crystal, symmetry, case, method, remark, result
2H-tungsten disulfide, No. 194, "V_{S} center, total magnetization (μB): 0 for q = 0, 1 for q = -1", DD-r2SCAN, "from an extrapolated curve; such barriers missed their lab check, and real ones can be far lower", "classical electron-capture energy barrier from the crossing of the configuration-coordinate curves, initial charge 0 0.31 eV"
2H-aluminum nitride, -, "Be_{Al}-B_{Al} pair, charge 0, spin 1/2, about C1 symmetry, nucleus: N with 1 B at 1.60 Å and 2 Al at 1.95 to 1.96 Å, with the most spin", DD-PBE0 on HSE06 geometries, -, ¹⁴N isotropic hyperfine coupling constant 26.9 MHz; dipolar hyperfine coupling T of ¹⁴N (A∥ = A_iso + 2T) 37.1 MHz; ¹⁴N nuclear quadrupole coupling constant 4.94 MHz; net spin within the atom's Voronoi cell 0.792 electrons
"Br-adsorbed Ir(100) (θ = 6.8 Br/nm², initially adsorbate-free surface)", -, "removal of one surface atom as Ir(g), 1.18 nm² surface cell", r2SCAN+rVV10, not checked against measurements; an upper bound, "energy cost of removal at the easiest site found, with any ligands abstracted from the surface 7.97 eV"
Ge-Si bond breaking by HF(aq) plus H3O⁺(aq) in SiGe modeled as a GeH2(OH)-SiH3 cluster, -, "1 M pre-complexed etchant, +3 explicit H2O, direct reaction, no adduct formed", PBE0-D3(BJ)/SMD//B3LYP-D4, this method missed its lab check; ωB97M-V's barriers for Ge and SiGe are far above those from measured etch rates, Gibbs energy of activation at 25 °C taken as the largest increase from the reactants or any preceding minimum 165.8 kJ/mol; log10 of the per-bond transition state theory rate in s⁻¹ at 25 °C with 1 M preformed etchant complex -16.2
cubic indium oxide, -, "Sn_{In}-Mg_{In} pair, charge +1, spin 1/2, on the In site with 6 O at a mean 2.18 Å and the In site with 6 O at a mean 2.19 Å, about C1 symmetry, nucleus: O with 1 Mg at 2.09 Å and 2 In at 2.29 Å, with the most spin", HSE06, -, ¹⁷O hyperfine coupling (A_xx + A_yy + A_zz)/3 -48.3 MHz; ¹⁷O dipolar hyperfine coupling T (A∥ = a_iso + 2T) -114 MHz; electric quadrupole interaction constant eQV_zz/h of O-17 -13.0 MHz; quadrupole asymmetry parameter 0.11; net spin within the atom's Voronoi cell 0.764 electrons; PAW-sphere s spin population of the atom 0.012 electrons
gaseous Co(OAc)3, -, name: tris(acetato)cobalt, G0W0@ωB97X-D3(BJ)//ωB97X-D3(BJ), not checked against measurements, "binding energy of occupied level 7 counted down from the HOMO, degenerate levels counted once 12.3 eV; binding energy of occupied level 8 counted down from the HOMO, degenerate levels counted once 13.0 eV; binding energy of occupied level 9 counted down from the HOMO, degenerate levels counted once 13.8 eV; binding energy of occupied level 10 counted down from the HOMO, degenerate levels counted once 14.3 eV; binding energy of occupied level 11 counted down from the HOMO, degenerate levels counted once 14.7 eV; binding energy of occupied level 12 counted down from the HOMO, degenerate levels counted once 15.9 eV"
amorphous ternary oxide containing indium and gallium in a mole ratio of 1 to 5, -, "O atom (bonded to 3 Ga; 2.70 Å from the defect) at an O vacancy holding one H (charge +1; as H on metal; the missing O was bonded to 3 Ga; nearest metals Ga at 1.8 Å, Ga at 1.9 Å, Ga at 2.2 Å, Ga at 3.6 Å and Ga at 3.8 Å)", r2SCAN, "not checked against measurements; a learned potential made the glass; without the cell's charged background, about 0.2 eV higher per unit of positive charge; with the core hole its sign may differ", initial-state O 1s core-level shift (CLS) from the mean O binding energy in the defect-free film 0.49 eV; initial-state O 1s core-level shift (CLS) from the same atom's binding energy in the pristine structure 0.52 eV
SiO2(101) (α-cristobalite) with 4.9 Si-H per nm², -, "O atom (bonded to O and Si of the surface) of adsorbed atomic O, 0.61 nm⁻² coverage", r2SCAN ΔSCF on r2SCAN+rVV10 geometries, "not checked against measurements; at best metastable, as a reacted form is lower; a bond of the surface opens; less sure, as electrons probably drifted into a level that the hole pulls down", O 1s core-level shift with respect to O bound to 2 H atoms in gaseous H2O -1.14 eV; core-hole screening part of the O 1s CLS relative to O coordinated to 2 H in an isolated H2O molecule -2.99 eV
amorphous ternary oxide containing indium and zinc in a mole ratio of 2 to 1, -, "In atom (bonded to 6 O at 2.12 to 2.26 Å), quenched, defect-free, sample ID 4", HSE06 on r2SCAN geometries, "such values missed their lab check, which had only other elements; a learned potential made the glass", ¹¹⁵In NMR quadrupolar coupling parameter C_Q 133 MHz
"SiHCl3* dissociation to SiCl3* and H* on CH3-precovered (8.8 nm⁻²), Si-terminated C54-TiSi2(111)", -, surface cell area 1.36 nm², rev-vdW-DF2, "the barrier may be too high, as the path starts above the reactants' lowest state; the surface itself rearranges; the layer rearranges into a higher form than its reference, and a lower one may exist; may include a further rebuilding of the surface; a lower path, on which other bonds change too, may exist; the barrier may be too low, as DFT didn't follow the whole path", "transition-state Si–H bond length for the bond being broken 2.28 Å; magnitude of the imaginary frequency at the transition state in the rigid-slab approximation 541 cm-1; Q_ads^TS (Bader, net) -0.81 e; E_ZPE(TS) − E_ZPE(IS) -0.11 eV"
monoclinic zirconia, No. 14, "Mn_{Zr} center, charge 0, spin 3/2, about C1 symmetry, nucleus: Zr with 7 O at 2.04 to 2.26 Å, 3.12 Å from the atom with the most spin", r2SCAN on HSE06 geometries, hardly checked against measurements for such a metal; the isotropic part is numerically unsure by about 3 MHz; the isotropic part lacks core polarization; in a test radical the isotropic part was over 25% off the all-electron value, ⁹¹Zr Fermi contact term A_iso -5.41 MHz
β-phase Si3N4 (0001) surface functionalized with OH at 6.0 groups/nm² and NH at 6.0 groups/nm², -, "etch step (*N)2(*NH)Si(OH) + H2O(g) + H2O(g) → (*N)2Si(OH)2···*NH2 + H2O(g) (H2O adding across the Si-N back bond (to *NH), with a second H2O as the proton's relay), 1.50 nm² surface cell", transition-state theory on r2SCAN+rVV10, "this method missed its lab check on barriers; a higher saddle may lie on the way; the surface is metastable, as it has a lower form", log₁₀ of the surface reaction rate constant k (s⁻¹) from the adsorbed state at 25 °C -35.0; log₁₀ of the surface reaction rate constant k (s⁻¹) from the adsorbed state at 250 °C -15.0; log₁₀ of the surface reaction rate constant k (s⁻¹) from the adsorbed state at 600 °C -4.5
"initially bare NbN(100), after replacing 5.2 N per nm² by 3 F each", -, "removal of one surface atom as NF3(g), 0.78 nm² cell", rev-vdW-DF2//r2SCAN+rVV10, "not checked against measurements; a rebuilt layer, which a real surface needn't reach; an upper bound; the slab may be too thin", "energy cost of removal at the easiest site found, with any ligands abstracted from the surface 13.52 eV"
ZB gallium arsenide, -, "Pt_{Ga} center, charge +1, spin 1, about Cs symmetry, nucleus: As with 4 Ga at 2.45 to 2.46 Å, 6.2 Å from the atom with the most spin, mean of 2 alike, the higher in isotropic coupling's size of 2 such", HSE06, the ground state is unsure; sensitive to the k-mesh; the isotropic part lacks core polarization; in a test radical the isotropic part was over 25% off the all-electron value, A_iso(⁷⁵As) 22.3 MHz; ⁷⁵As anisotropic hyperfine constant b (A∥ = a + 2b) 4.77 MHz
TiF4 adsorbed at 17.5 F nm⁻² precoverage on the Al-terminated γ-TiAl(110) surface, -, surface cell area 1.37 nm², optB88-vdW//rev-vdW-DF2, the same calculation in rev-vdW-DF2 missed its lab check on clean surfaces; the surface itself rearranges; the layer rearranges into a lower form than its reference; an adsorbed state may be short-lived; the layer has a lower arrangement that the search missed; the search may have missed a lower arrangement of the layer; may include a further rebuilding of the surface; it binds differently on the clean surface, "E_ads − E_ads(clean surface), positive if weaker 2.20 eV"
gaseous SiMe2(OSiMe3), -, name: dimethyl(trimethylsiloxo)silicon, binary-encounter-Bethe (BEB) theory on G0W0 levels//ωB97X-D3(BJ), this method missed its lab check, σ_max (total electron-impact ionization) 24.5 Å²